r2SCAN meta-GGA predicts that Ca₄AmN₅ (I4/m, #87) has a formation energy per atom of -1.0 eV atom⁻¹. r2SCAN+U+rVV10 predicts that Rb₂Cu₂Cl₅ (Ima2, #46) has a formation energy per atom of -1.4 eV atom⁻¹. r2SCAN meta-GGA predicts that Fe₂Pd₉Sn (P4/mmm, #123) has a formation energy per atom of -0.3 eV atom⁻¹. r2SCAN+rVV10 gives HgH (Fddd, #70) a formation energy per atom of 0.1 eV atom⁻¹. r2SCAN meta-GGA gives CaGaGe3 (P21/m) a formation energy per atom of -0.3 eV atom⁻¹. r2SCAN meta-GGA predicts that HfPd₃Zn₂ (P3̄m1, #164) has a formation energy per atom of -0.6 eV atom⁻¹. r2SCAN meta-GGA gives Y₂NiCu₃ (Pmm2, #25) a formation energy per atom of -0.3 eV atom⁻¹. r2SCAN+rVV10 gives C₈H₈Cl₂Pt (P2₁/c, #14) a formation energy per atom of -0.1 eV atom⁻¹.